LAK on r²SCAN geometries run on amorphous In-Ga-Zn oxide (In:Ga:Zn = 2:1:1), O atom (bonded to 3 In and 1 Zn at 2.04 to 2.40 Å), defect-free, quenched sample 7 (remark: such values missed their lab check; a learned potential made the glass) finished: nuclear quadrupole coupling constant C_Q of ¹⁷O = 2.34 MHz
r²SCAN + spin-orbit coupling + Boltzmann transport with a constant relaxation time run on ZrAuGa (space group #187), r2SCAN structure (remark: the same calculation in r2SCAN missed its lab check on Hall coefficients for a constant mean free path; the mean Hall coefficient's sign depends on the scattering that is assumed) finished: weak-field ordinary Hall coefficient at 295 K with the magnetic field along the a axis = 19.0 ×10⁻¹⁰ m³/C, RH (ordinary, B → 0, B ∥ c, T = 295 K, negative if electron-like) = 46.0 ×10⁻¹⁰ m³/C, directional mean of the ordinary Hall coefficient for ωcτ ≪ 1 at 295 K (RH < 0 for electrons) = 28.0 ×10⁻¹⁰ m³/C
HSE06 (relaxed in HSE06) + transition-state theory with r²SCAN prefactors run on amorphous indium gallium oxide (In:Ga = 3:1 in atomic ratio) with interstitial hydrogen, 180-atom sample no. 4 (remark: a learned potential made the glass; the activation energy is too high, to judge by measurements) finished: activation energy of diffusion for the defect in the +1 charge state, 100–400 °C = 1.01 eV, log10 of the pre-exponential factor of the diffusion coefficient in cm²/s, q = +1, from 100 to 400 °C = -2.0
r²SCAN+rVV10 run on clean (100)-oriented TiN surface, MoOCl4 adsorbed on a full inhibitor layer of butanal (bound by butanal → C4H7O* + ½ H2; 5.6 per nm²), less one molecule per cell,, 1.78 nm² cell (remark: not checked against measurements; its electronic state is in doubt; the adsorbed precursor is ionized, so this holds only at about one per cell) finished: adsorption energy for molecular (undissociated) adsorption, negative if favourable = -1.81 eV
rev-vdW-DF2 run on atomic H adsorbed on Al/Ni-terminated NiAl(110) precovered with 1.8 Ni(Cp) per nm², 1.64 nm² cell finished: Bader charge on the adsorbate (net) = -0.42 e, change in work function due to adsorption = 0.00 eV, highest adsorbate normal-mode frequency (harmonic approximation) = 1093 1/cm
rev-vdW-DF2 run on β-Si₃N₄(0001) with surface densities of 6.0 nm⁻² for NH₂ and 6.0 nm⁻² for NH, band of the twist of SiH2 bonded to I and N (mixed with the bend of NH bonded to two Si; skeletal bend at SiH2 bonded to I and N; one mode per cell) at the reacting site after the step N-H* + SiH2I2 → N-SiH2I* + HI, 1.5 nm² cell (remark: such values missed their lab check in r2SCAN+rVV10; the product may have lower forms) finished: band position (harmonic approximation) = 791 1/cm
rev-vdW-DF2 run on BBr₂ adsorbate on W(110) (remark: this method missed its lab check; some starts fell apart, so it may be short-lived) finished: formation energy E_f with respect to gaseous HBr, BH₃ and H₂ = -3.52 eV
optB88-vdW//rev-vdW-DF2 run on CH3C(C)OH adsorbed on Ir(111) (remark: the same calculation in rev-vdW-DF2 missed its lab check) finished: formation energy E_f with respect to gaseous CH₄, H₂O and H₂ = 2.17 eV
r²SCAN on HSE06 geometries run on carbon (space group #227), nitrogen at an interstitial site, charge 0, spin 1/2, about C2v symmetry, nucleus: C with 4 C at 1.56 to 1.60 Å, 2.54 Å from the atom with the most spin, mean of 2 alike finished: integrated spin magnetization in the atom's Voronoi volume = 0.007 electrons
ωB97M-V//ωB97X-D3(BJ) run on gas-phase dissociative electron attachment e⁻ + SiH3(iPr) → SiH3⁻ + iPr (remark: not checked against measurements) finished: thermodynamic energy threshold E_thr at 0 K = 2.01 eV
r²SCAN run on a-InGaZnO (In:Ga:Zn = 1:1:2), Zn atom (bonded to 4 O; 2.30 Å from the defect) at interstitial H (charge +1; as a hydroxyl; nearest metals Zn at 2.3 Å, Zn at 2.5 Å, Ga at 2.5 Å, In at 2.9 Å and Ga at 3.0 Å) (remark: such values missed their lab check; a learned potential made the glass; the sign means little, as η is near 1) finished: ⁶⁷Zn quadrupole coupling constant (C_Q) = 12.5 MHz, quadrupolar asymmetry parameter ηQ = 0.90
transition-state theory with Eckart tunneling on ωB97M-V//ωB97X-D3(BJ) run on gas-phase conversion of ScCl₃ to Sc(HCOO)Cl₂ via protonolysis by HCOOH with release of HCl (remark: this method missed its lab check on rates; in ωB97M-V at 300 °C it's limited by collisions, so only an upper bound; overstated, as the saddle lies below the reactants) finished: log10 of the ratio of reaction rate to collision rate at 100 °C in the high-pressure limit = 0.0, log10 of the ratio of reaction rate to collision rate at 200 °C in the high-pressure limit = 0.0, log10 of the ratio of reaction rate to collision rate at 300 °C in the high-pressure limit = 0.0, log10 of the ratio of reaction rate to collision rate at 400 °C in the high-pressure limit = -0.2
B2GP-PLYP-D3(BJ)//ωB97X-D3(BJ) run on gas-phase dissociative electron attachment e⁻ + Al(OEt)3 → Al(OEt)2⁻ + OEt (remark: not checked against measurements; a structure keeps a stray imaginary mode) finished: thermodynamic energy threshold E_thr at 0 K = 3.49 eV
r²SCAN+rVV10 run on (101) surface of α-cristobalite SiO₂ with a single-silanol density of 4.9 nm⁻², Hf atom (in C10H26HfN3; bonded to 3 N, and to 2 O of the surface) of the adsorbed product of the step O-Hf(NEt2)3* → O-Hf(NHEt)(NEt2)2* + CH2=CH2 (earlier: Hf(NEt2)4 binds at O-H and loses NEt2 as HNEt2), coverage 0.61 per nm² (remark: the product may have lower forms) finished: minimum Hf–N bond length = 2.02 angstrom, longest Hf–N bond length = 2.11 angstrom, smallest r(Hf–O) to a substrate atom = 1.98 angstrom, longest Hf–O bond length to the surface = 2.49 angstrom, vertical distance above the highest heavy atom of the adsorbate-free surface = 1.4 angstrom
r²SCAN+rVV10 run on pristine rhodium (111) substrate, C atom (bonded to H and 2 C, and to Rh of the surface) of intact adsorbed acetylacetone (enol), coverage 1.01 per nm² finished: bond distance R(C–H) = 1.09 angstrom, shortest C–C bond length = 1.44 angstrom, max. C-C bond distance = 1.47 angstrom, carbon–rhodium bond distance to the surface = 2.17 angstrom, vertical distance above the highest heavy atom of the adsorbate-free surface = 2.1 angstrom
r²SCAN run on copper (space group #225), carbon interstitial migration (remark: this method missed its lab check on diffusivities) finished: Em (3D diffusion, without ZPE) = 1.16 eV, Em (3D diffusion, with ZPE) = 1.13 eV
B2GP-PLYP-D3(BJ)//ωB97X-D3(BJ) run on the gas-phase dissociative electron attachment e⁻ + SiCpH3 → SiCpH2⁻ (rearranged) + H (remark: not checked against measurements) finished: thermodynamic energy threshold E_thr at 0 K = 2.29 eV
B2GP-PLYP-D3(BJ)//ωB97X-D3(BJ) run on gaseous CoF2Cl⁺, sextet, cation of: chlorodifluorocobalt (remark: the quartet is spin-contaminated, so the true gap may differ much; a ground state's spin is unsure) finished: ΔE_elec (quartet − sextet) = 0.06 eV
r²SCAN run on amorphous Ga-Zn-O with Ga:Zn = 1:5, Zn atom (bonded to 4 O; to 5 O without the defect; 3.90 Å from the defect) at an O vacancy holding two H (charge +2; as one H on metal and a hydroxyl; the missing O was bonded to 2 Ga and 1 Zn; nearest metals Ga at 1.4 Å, Zn at 1.9 Å, Ga at 2.3 Å, Zn at 3.6 Å and Zn at 3.6 Å) (remark: such values missed their lab check; a learned potential made the glass; includes a lasting rearrangement of the glass) finished: ⁶⁷Zn quadrupole coupling constant (C_Q) = 25.0 MHz, quadrupolar asymmetry parameter ηQ = 0.53
rev-vdW-DF2//r²SCAN+rVV10 run on GeH₄(ads) on bare monoclinic-phase ZrO₂(1̄11), coverage 0.75 per nm², intact (remark: not checked against measurements) finished: adsorption energy (negative if bound) = -0.37 eV
B2GP-PLYP-D3(BJ)//ωB97X-D3(BJ) run on the gas-phase dissociative electron attachment e⁻ + SiMe(NH2)2 → SiMe(NH2) + NH2⁻ (remark: not checked against measurements) finished: thermodynamic energy threshold E_thr at 0 K = 2.17 eV
rev-vdW-DF2 run on Mo/N-terminated β-Mo₂N(001) with adsorbed MoO₂(NH₂)Br₂ finished: Bader charge on the adsorbate (net) = -1.60 e, work function shift on adsorption at 1 adsorbate per 1.08 nm² = 1.29 eV, highest adsorbate normal-mode frequency (harmonic approximation) = 3438 1/cm
harmonic transition-state theory on RPBE//rev-vdW-DF2 run on SiH₂N(C(CH₃)(NCH₃))(CH₃)* → SiHN(C(CH₃)(NCH₃))(CH₃)* + H* on the Ru(0001) surface finished: log10(k_rev/s⁻¹) at 300 °C, per site at unit coverages = 11.6
rev-vdW-DF2 with HSE06 band edges run on 3R-molybdenum disulphide (space group #160), selenium-for-sulfur substitution, on the 3a site with 3 Mo neighbours at a mean 2.40 Å, with the pure elements as reservoirs (remark: not checked against measurements) finished: defect formation enthalpy with the Fermi energy at midgap = 0.39 eV, preferred defect charge q with the electron chemical potential at mid-gap = 0.00 e